Calculated properties

* monoclinic BeSb2 (C2/c), Se_{Sb} (site 2 of 5), sublattice concentration 1/32: HSE06 hybrid DFT (remark: doubtful: the cell isn't fully relaxed) theoretical max. energy gap near E_F 0.240 eV, theoretical occupied-unoccupied gap 0.000 eV
* rhombohedral Fe6MgGe4(0001) surface (R-3m), film 6.5 angstroms in thickness: r2SCAN meta-GGA average nearest-neighbor distance ⟨d_NN⟩ 2.564 angstrom, vertical distance between the film's topmost and bottommost nuclei 5.470 angstrom, smallest interatomic separation 2.525 angstrom